[PBEsol] hexagonal Mn4GaC2As (P-6m2, no. 187), at p = 3 GPa: optical reflectance for 589 nm light = 51.48 %, index of refraction at 589 nm = 3.666, imaginary refractive index (589 nm) = 2.907, index of refraction at 193 nm = 1.513, imaginary refractive index (193 nm) = 2.773
[r2SCAN] tetragonal TaW5Mo4 (P4/mmm, no. 123): optical reflectance for 589 nm light = 57.50 %, index of refraction at 193 nm = 1.235
[PBEsol] cubic CsVBr6 (F-43m, no. 216) (remark: doubtful: two programs disagree under PBEsol): optical reflectance for 589 nm light = 4.033 %, index of refraction at 589 nm = 1.494, imaginary refractive index (589 nm) = 0.086
[r2SCAN] cubic PbNbO3 (Pm-3m, no. 221): optical reflectance for 589 nm light = 33.47 %, index of refraction at 589 nm = 0.459, imaginary refractive index (589 nm) = 0.793, index of refraction at 193 nm = 2.044, imaginary refractive index (193 nm) = 1.440
[PBEsol] CsBrI6 (R-3m) (remark: doubtful): optical reflectance for 589 nm light = 38.95 %, imaginary refractive index (589 nm) = 1.423
[r2SCAN] tetragonal MnFe4Pd2Ni (P4/mmm, no. 123), ε = +2.4% along [100], all other strain components zero: optical reflectance for 589 nm light = 60.13 %, index of refraction at 589 nm = 2.890, imaginary refractive index (589 nm) = 3.723, index of refraction at 193 nm = 1.103, imaginary refractive index (193 nm) = 1.729
[HSE06+BSE] akimotoite (MgSiO3), (11-20) in-plane biaxial strain of -3%: optical reflectance for 589 nm light = 7.923 %, index of refraction at 589 nm = 1.784, index of refraction at 193 nm = 2.003, imaginary refractive index (193 nm) = 0.000; vs observed: unstrained MgSiO3 (enstatite (orthorhombic)): refractive index 1.65 (at 589 nm, single value)
[r2SCAN] trigonal Ca3In3Sn2VO14 (P321, no. 150): optical reflectance for 589 nm light = 18.25 %, index of refraction at 193 nm = 1.737, imaginary refractive index (193 nm) = 0.850
[TASK] orthorhombic PtCu3 (Pmm2, no. 25), ε = -3% along [010], all other strain components zero: optical reflectance for 589 nm light = 61.41 %, index of refraction at 589 nm = 2.540, imaginary refractive index (589 nm) = 3.714, index of refraction at 193 nm = 1.428, imaginary refractive index (193 nm) = 1.673
[PBEsol] cubic Hf3NbAl12 (Im-3m, no. 229): optical reflectance for 589 nm light = 51.06 %, index of refraction at 589 nm = 2.724, imaginary refractive index (589 nm) = 2.898, index of refraction at 193 nm = 1.030, imaginary refractive index (193 nm) = 2.689
[HSE06+BSE] rhombohedral Sb2O3 (R-3c, no. 167): optical reflectance for 589 nm light = 20.28 %, index of refraction at 589 nm = 2.638; vs observed: Sb2O3 (senarmontite, Fd-3m): refractive index 2.087 (at 589 nm)
[HSE06] tetragonal K3Mg2F7 (I4/mmm, no. 139): optical reflectance for 589 nm light = 2.551 %, index of refraction at 589 nm = 1.380, imaginary refractive index (589 nm) = 0.000, index of refraction at 193 nm = 1.432, imaginary refractive index (193 nm) = 0.000